Formula  Space group  System  Functional  Calculated bandgap [eV]  lab value
Sc2Au2Cd3  R-3m  -1.2% biaxial strain in the (0001) plane  GGA-PBEsol  0.00  -
Co2Cu4Al  C2/m  -  TM  0.00  -
Cs2KYBr6  Fm-3m  +2.4% (001) biaxial strain  r2SCAN meta-GGA  4.87  -
NbV4Co5  P4/mmm  -  DFT-LDA  0.00  -
brookite TiO2  Pbca  uniaxial strain ∥ [100]: -0.75%  GFN1-xTB (tight binding)  2.05  unstrained TiO2 (brookite, Pbca): band gap 3.2 eV (approximate)
PdGeS2Te  C2/m  -  revM11  6.14  -
ordered Zn0.4Hg0.6Te  I-4m2  -  TASK  0.69  -
CrCo2  Cmcm  -2% (001) biaxial strain  r²SCAN+rVV10  0.00  -
C10H18  P21/c  P = 1.5 GPa  r²SCAN+rVV10  6.62  -
ZrMnZn3Hg  R3m  uniaxial strain ∥ [0001]: +0.8%  HSE06 hybrid DFT  0.00  -
C8H12N4  P-1  P = 0.5 GPa  HSE06+D3(BJ)  4.79  -
In3S4  P-43m  -  HSE12s  0.00  -
Co3Pt2Ni  P3m1  -  HSE06 hybrid DFT  0.00  -
double perovskite LiLa2TaO6  -  P = 6 GPa  GGA-PBEsol  3.83  -
TiMnRh2  P4/mmm  lattice parameters set to ScMnRh2 values  MVS  0.00  -
Cs2NaZnF6  Fm-3m  -1% (111) biaxial strain  HSE06 hybrid DFT  0.00  -
Sc3SnO2  P63/mmc  +2.25% shear strain between [0001] and [1-100]  HSE06 hybrid DFT  0.00  -
CdMnSe2  Cm  +0.8% (001) biaxial strain  PBE0  2.75  -
Rb2GeClBr5  I4mm  on the lattice of Cs2GeClBr5  HSE06 hybrid DFT  2.29  -
NbVCl6  Fm-3m  -  PBEsol+DMFT  0.00  -
TiMo2S8  P-3m1  -  rev-vdW-DF2  0.22  -
Ge2S3H2  R-3  (0001) plane strained biaxially by +1.5%, remaining dimensions unchanged  HSE06+D3  3.74  -
Pb6Zn4Se2TeS7  Pm  -  GLLB-SC  1.62  -
Pd3Ni3Ag2AuSn6  R3  -1% (10-10) biaxial strain  r²SCAN+SOC  0.00  -